DFT results

Crystal, Space group, Method, Incompressibility [GPa]
V6WO12, "R-3, no. 148", GGA-PBEsol, 225
TiTaSb, "I4/mmm, no. 139", GGA-PBEsol, 139
TiCoSi4, "R-3m, no. 166", GGA-PBEsol, 150
CuNi2Au3Ag3In6, R3, PET-OMat-S (machine-learned potential), 81